DFT results

4H-SiC, Br_C, substitutional site 2b, coordination number 4 with Si ligands, mean bond length at the site 1.88 Å; r2SCAN meta-GGA (remark: this charge state isn't settled); shortest Br–Si bond length, q = -1: 2.32 angstrom; distance of the Br atom from the lattice site, charge -1: 0.03 angstrom